Simulation summary

- solution-phase reaction H₂O₂ + GeH₂(SiH₃)₂ → H₂O + GeH₂(SiH₃)(OSiH₃) (solvent: water), undissociated species, c = 1 mol/L, pure H2O as implicit solvent only: ωB97M-V/C-PCM//B3LYP-D4 (remark: checked against only a few measurements) Gibbs energy of reaction at 25 °C -416.4 kJ/mol
- gas-phase dissociation Mo(allyl)3 → Mo(allyl)2 + allyl: r2SCAN-D4//ωB97X-D3(BJ) (remark: not checked against measurements; a ground state's spin is unsure) bond dissociation energy at 0 K 2.45 eV
- freestanding (001)-oriented tetragonal Hf₀.₅Zr₀.₅O₂ (P42/nmc) thin film with a thickness of 6 cation layers, Miller indices referred to a 3.6 × 3.6 × 5.2 Å cell, alternating Hf and Zr planes, 4 H₂O adsorbed per 26 Å² cell on each surface: PBEsol on r2SCAN+rVV10 geometries (remark: not checked against measurements; the film left that phase as it relaxed, and what it became depends on the search; some molecules are loosely bound and turn easily; sensitive to the arrangement of H) magnitude of the difference between its faces' vacuum levels 0.00 eV
- Al₃Ni₅ (Cmmm, no. 65), native Al interstitial, in the setting with a < b: RPBE (remark: the same calculation in r2SCAN missed its lab check on diffusion in compounds; its lowest form is Al on Ni's site plus Ni interstitial; a lower path may exist) migration barrier (along a) 0.89 eV, activation energy of diffusion, formation plus migration (along a, stoichiometric crystal at 300 °C) 4.49 eV, migration barrier counted from the lowest metastable state on its path (along a) 0.45 eV, saddle-point energy relative to the unreconstructed defect (along a) 0.43 eV, migration barrier (along b) 1.34 eV, activation energy of diffusion, formation plus migration (along b, stoichiometric crystal at 300 °C) 4.94 eV
- SiCl₄ on unpassivated GaN(101̄0), molecular adsorption, coverage 1.01 nm⁻²: r2SCAN+rVV10 (remark: at best metastable, as a reacted form is lower in r2SCAN+rVV10) shortest bond from adsorbate Cl to surface Ga 2.67 Å, largest change in Si-Cl bond length on adsorption 0.053 Å
- aqueous cleavage of the Si-N bond of Si(OSi(OH)3)(OH)2-NHSiH3 (a cluster model of nitride with silica on it) by F⁻, 1 M etchant, 3 more waters treated explicitly, associative channel: ωB97M-V/SMD//B3LYP-D4 (remark: this method missed its lab check) Gibbs energy of the product complex relative to the separated reactants (25 °C) -14.2 kJ/mol
- ZrO₂:Gd,Ge (P21/c monoclinic), Gd on 12.5% and Ge on 6.25% of cation sites, compensating vacancies on 3.12% of O sites, fully relaxed, single Zr₂₆Gd₄Ge₂O₆₂ SQS: r2SCAN+rVV10 (remark: not checked against measurements; the polar phase is strongly distorted) energy relative to the polar Pca21 phase 10.5 meV per formula unit
- gas-phase ligand exchange between SiH₂I₂ and Zn(C₂H₅)₂ to form SiH₂ICH₂CH₃ and Zn(C₂H₅)I: PBE0-D3(BJ)//ωB97X-D3(BJ) (remark: not checked against measurements) reaction enthalpy at 298 K -117.9 kJ/mol
- the gas-phase protolysis Ir(MeCp)(cod) + HCOOH → Ir(HCOO)(cod) + MeCpH, MeCpH: 1-methylcyclopentadiene, cod: 1,5-cyclooctadiene: ωB97X-D3(BJ) reaction entropy at 298 K and 1 bar 16.3 J/(mol K), zero-point contribution to the reaction enthalpy -3.1 kJ/mol
- OH-terminated amorphous SiO₂ (4.1 OH nm⁻²), reaction O-H* + RuCp2 → O-Ru(C5H5)* + CpH (RuCp2 = bis(cyclopentadienyl)ruthenium) at a full inhibitor layer of (dimethylamino)trimethylsilane (bound by SiMe3(NMe2) + H* → SiC3H9* + C2H7N; 2.8 per nm²), surface cell area 1.45 nm², p = 10 Pa: transition-state theory on optB88-vdW//r2SCAN+rVV10 (remark: not checked against measurements; one patch of a glass that a learned potential made; the slab has a lower form; with estimated vibrations) log10 of the net rate per site in s⁻¹, ignoring competing reactions (150 °C) -37.7, log10 of the net rate per site in s⁻¹, ignoring competing reactions (250 °C) -30.7, log10 of the net rate per site in s⁻¹, ignoring competing reactions (350 °C) -25.9
- gas-phase dissociative ionization e⁻ + Ir(EtCp)(cod) → Ir(EtCp) + cod⁺ + 2 e⁻, cod: 1,5-cyclooctadiene: B2GP-PLYP-D3(BJ)//ωB97X-D3(BJ) (remark: not checked against measurements) thermochemical threshold energy at 0 K 14.19 eV
- gaseous WCl5(NEtMe)⁻, doublet, anion of: pentachloro(ethylmethylamido)tungsten: ωB97X-D3(BJ) zero-point energy 3.218 eV
- an isolated pair of neutral Ne and Sn atoms, lowest electronic state found, head-on collision, by centre-of-mass energy: scalar-relativistic Hartree-Fock (remark: not checked against measurements) distance of closest approach (at 1000 eV) 0.4988 Å, distance of closest approach (at 3000 eV) 0.3287 Å
- Ta(HF)N adsorbed on N-terminated ε-TaN(10-11): rev-vdW-DF2 (remark: some starts fell apart, so it may be short-lived) net Bader charge on the adsorbate -0.01 e, work function change on adsorption (one adsorbate per 1.12 nm²) -0.02 eV, highest harmonic wavenumber of the adsorbate 2282 cm-1
- Si₃N₄ in non-crystalline form, one Kr atom, at the minimum-energy site of one simulation cell, centre 2.68 Å from the closest atom of the guest-free glass, closest contact Kr···Si = 2.77 Å: rev-vdW-DF2 on r2SCAN+rVV10 geometries (remark: not checked against measurements; a learned potential made the glass) solution energy (from the free gas, negative if bound) 1.63 eV
- 4H-SiC, Fe in an interstitial position, 4H polytype, charge +1, spin 3/2, about C3v symmetry, nucleus: C with 4 Si at 1.88 to 1.89 Å, 4.99 Å from the atom with the most spin, mean of 3 alike: r2SCAN on HSE06 geometries (remark: in a test radical the isotropic part was over 25% off the all-electron value) isotropic ¹³C hyperfine coupling a 1.38 MHz, axial ¹³C hyperfine coupling b (A∥ = a + 2b) 0.29 MHz
- CuAl2 (I4/mcm), W on Cu's site: PBEsol + defect scattering theory (remark: not checked against measurements) residual resistivity in the dilute limit (averaged over directions) 17.7 μΩ cm per at.%
- solution-phase reaction HF + Ti(OH)₃(OTiF₃) → TiF₄ + Ti(OH)₄ (solvent: water), undissociated species, c = 1 mol/L, pure H2O as implicit solvent only: ωB97M-V/C-PCM//B3LYP-D4 (remark: checked against only a few measurements) Gibbs energy of reaction at 25 °C -6.7 kJ/mol
- the reaction SiH3* → SiH2* + H* on Ni(111): RPBE//rev-vdW-DF2 (remark: not checked against measurements) reaction energy (each species adsorbed separately) -0.25 eV
- clean InN(101̄0) surface, reaction Mg (adatom) + In (top layer) → Mg (top layer) + In (adatom) (an adatom's exchange into the top layer), 1.61 nm² supercell: r2SCAN+rVV10 (remark: not checked against measurements) reaction energy -0.83 eV, reaction energy (to the product, at the best site found) -1.18 eV
- 2H-WS2 (P63/mmc) with Ta on 4.17% of the W sites (7.7×10²⁰ cm⁻³), bulk layered crystal, periodic array of neutral dopants, at the undoped r2SCAN+rVV10 lattice, no spin-orbit coupling: HSE06 on r2SCAN+rVV10 geometries (remark: not checked against measurements) Fermi level below the valence band edge (undoped host with as many holes in jellium) 0.469 eV
- aqueous cleavage of the Si-H bond of SiH(SiH3)2-H (a cluster model of silicon) by water (helped by ethylenediamine), 1 M etchant, 3 more waters treated explicitly, associative channel: LC-ωPBE-D3(BJ)/SMD//B3LYP-D4 (remark: this method missed its lab check; the change with temperature is unreliable) log10 of the Eyring rate per bond in s⁻¹ (80 °C, 1 mol/L of etchant) -0.7
- SnCu₃ (P6₃/mmc, no. 194): PBEsol + Boltzmann transport (remark: the same calculation in r2SCAN missed its lab check) electron mean free path at 295 K, as ρλ over the phonon-limited resistivity (along a) 13.4 nm, electron mean free path at 295 K, as ρλ over the phonon-limited resistivity (along c) 15.9 nm, current-weighted electron mean free path at 295 K (along a) 14.0 nm, current-weighted electron mean free path at 295 K (along c) 16.9 nm
- W(110) (clean surface), ordered monolayer of the thiol C6H5F9S (R-SH → RS* + ½ H2, R = 1H,1H,2H,2H-perfluorohexyl), molecular coverage 2.36 nm⁻², 1 per periodic cell: BEEF-vdW on rev-vdW-DF2 geometries (remark: this kind of calculation missed its lab check; such changes were mostly too negative) change in work function on coating -0.98 eV
- monoclinic HfO₂ (P2₁/c, no. 14), complex of F in an interstitial position and an Al dopant on a Hf site, charge -1, spin 1/2, about C1 symmetry, nucleus: F with 3 Hf at 2.12 to 2.66 Å and 3 O at 2.36 to 2.42 Å, part of the defect, 2.36 Å from the atom with the most spin: DFT-HSE06 (remark: this charge is never the stable one; in a test radical the isotropic part was over 25% off the all-electron value) isotropic ¹⁹F hyperfine coupling a -8.08 MHz, axial ¹⁹F hyperfine coupling b (A∥ = a + 2b) 2.95 MHz
- product complex for the gas-phase ligand-exchange reaction TaI₅ + Zn(C₂H₅)₂ → Ta(C₂H₅)I₄ + Zn(C₂H₅)I, spin multiplicity 1: PBE0-D3(BJ)//ωB97X-D3(BJ) (remark: not checked against measurements) enthalpy at 298 K relative to the separated reactants -122.9 kJ/mol
- zinc-blende GeSi, Be dopant on a Ge site: DFT-HSE06 (remark: may be too deep) transition level above valence band (-1/-2) 0.41 eV, transition level below conduction band (-1/-2) 0.68 eV
- hole-induced peroxide defect (self-trapped holes, net charge +2) in amorphous In-Ga-Zn oxide of atomic ratio In:Ga:Zn = 2:3:1, on atoms at most a few Å from an O site at the VB maximum, starting bond distances to Zn/Zn/In = 1.92/1.94/2.02 Å: HSE06 (relaxed in HSE06) (remark: a learned potential made the glass; not checked against measurements, and a related check on crystals missed; one site in one model) effective correlation energy U -0.34 eV
- gas-phase GeBr₂I fragmenting into GeBr₂ and atomic iodine: CCSD(T)//ωB97X-D3(BJ) (remark: not checked against measurements) bond dissociation energy at 0 K 0.81 eV
- Sm-substituted polar orthorhombic HfO₂ with Sm on 6.25% of cation sites and 1.56% of the O sites vacant to compensate it, cell relaxed to zero stress, single Hf₃₀Sm₂O₆₃ SQS, lowest-energy polarization inversion path found with no imposed uniformity, 32 f.u.: r2SCAN+rVV10 (remark: 4f levels left out) volume per cation site (at the transition state) 33.28 Å³, calculated band gap (at the transition state) 3.96 eV
- adsorbate-free Rh (111) facet, surface Rh atom (bonded to 9 Rh, and to Cl and Hf of the adsorbate; 0.1 Å above the adsorbate-free surface's top heavy atom; one of 2 alike) beside intact adsorbed HfCl4, θ = 1.01 nm⁻²: RPBE ΔSCF on r2SCAN+rVV10 geometries (remark: its lab check passed, but had no case like this) core-level Rh 3d5/2 binding energy (from the Fermi level, calibrated to one measured line) 306.94 eV, core-level Rh 3d5/2 binding-energy shift (relative to the substrate's own line) -0.28 eV
- the reaction CH3CHCHCCH* → CH3CCHCCH* + H* on Al/Ir-terminated IrAl(110): rev-vdW-DF2 (remark: not checked against measurements) reaction energy (each species adsorbed separately) -0.08 eV